Computed values

compound	theory	remark	result
KrF$_{2}$ (112)/CsCl (100) interface	r²SCAN+rVV10	-	ideal work of separation (W$_{sep}$) 0.322 J m⁻²; shortest nearest-neighbor distance across the interface 2.99 angstrom; interfacial dipole -0.347 eV
PtS (101)/BaSnO$_{3}$ (110) interface	r²SCAN+rVV10	-	ideal work of separation (W$_{sep}$) 1.02 J m⁻²; shortest nearest-neighbor distance across the interface 1.58 angstrom; interfacial dipole 0.289 eV
ZrSi$_{2}$ (001)/HfH$_{2}$ (101) interface	r²SCAN+rVV10	-	ideal work of separation (W$_{sep}$) 2.15 J m⁻²; shortest nearest-neighbor distance across the interface 2.11 angstrom; contact potential across the interface 0.536 eV
FePd (100)/FePt (100) interface, coincidence cell 4	r²SCAN+rVV10	-	ideal work of separation (W$_{sep}$) 5.27 J m⁻²; shortest nearest-neighbor distance across the interface 2.65 angstrom; contact potential across the interface -0.827 eV
Bi$_{4}$Ge$_{3}$O$_{12}$ (110)/NaYS$_{2}$ (10-11) interface	r²SCAN+rVV10	-	ideal work of separation (W$_{sep}$) 0.956 J m⁻²; shortest nearest-neighbor distance across the interface 2.15 angstrom; interfacial dipole 0.0114 eV
In (110)/Pt$_{2}$Si (112) interface, coincidence cell 2	r²SCAN+rVV10	-	ideal work of separation (W$_{sep}$) 2.30 J m⁻²; shortest nearest-neighbor distance across the interface 2.73 angstrom; contact potential across the interface -1.21 eV
hexagonal BN (0001)/BaSiO$_{3}$ (001) interface	r²SCAN+rVV10	-	ideal work of separation (W$_{sep}$) 0.496 J m⁻²; shortest nearest-neighbor distance across the interface 1.54 angstrom; interfacial dipole 0.981 eV
P63/mmc Dy(0001) on P6/mmm LaZn5(0001)	r²SCAN+rVV10	-	ideal work of separation (W$_{sep}$) 2.87 J m⁻²; shortest nearest-neighbor distance across the interface 2.84 angstrom; contact potential across the interface -1.36 eV
bilayer ZrTiTe4	r²SCAN+rVV10	this method failed a lab check: work of separation	work of adhesion (W$_{ad}$) 0.341 J m⁻²
Mo$_{3}$Si (110)/Cu (110) interface, coincidence cell 3	r²SCAN+rVV10	-	ideal work of separation (W$_{sep}$) 4.13 J m⁻²; shortest nearest-neighbor distance across the interface 2.55 angstrom; contact potential across the interface -0.583 eV
Re (10-11)/Cu (111) interface, coincidence cell 2	r²SCAN+rVV10	-	ideal work of separation (W$_{sep}$) 4.43 J m⁻²; shortest nearest-neighbor distance across the interface 2.46 angstrom; contact potential across the interface 0.222 eV
trigonal SiO$_{2}$ (01-11)/Si$_{2}$CN$_{4}$ (100) interface	r²SCAN+rVV10	-	ideal work of separation (W$_{sep}$) 2.53 J m⁻²; shortest nearest-neighbor distance across the interface 1.61 angstrom; interfacial dipole -0.477 eV
NbB$_{2}$ (10-11)/YVO$_{4}$ (110) interface	r²SCAN+rVV10	this method failed a lab check: work of separation	ideal work of separation (W$_{sep}$) 1.06 J m⁻²
MgTiO$_{3}$ (0001)–Ni (111) interface	r²SCAN+rVV10	this method failed a lab check: a work of adhesion's change between two substrates	separation work 0.910 J m⁻²; work of adhesion (limited to the metal's work of cohesion) 0.905 J m⁻²; Young contact angle θ$_{Y}$ 129 deg
cubic C (100)/orthorhombic SrZrO$_{3}$ (010) interface	r²SCAN+rVV10	-	ideal work of separation (W$_{sep}$) 2.45 J m⁻²; shortest nearest-neighbor distance across the interface 1.44 angstrom
Na$_{2}$O (110)/Si$_{3}$Ge (112) [diamond structure (110)] interface	r²SCAN+rVV10	-	ideal work of separation (W$_{sep}$) 2.05 J m⁻²; shortest nearest-neighbor distance across the interface 1.72 angstrom; interfacial dipole -3.81 eV